Calculations on ZnSnP2 (zinc tin phosphide) [#115] with r2SCAN+rVV10 yield a volume of 22.3 A^3/atom.
With HSE06 hybrid DFT, we obtain for AgCd4Al(BF4)4F12 [#2] a theoretical smallest direct gap of 1.91 eV and a theoretical band gap in the presence of spin-orbit coupling of 1.89 eV.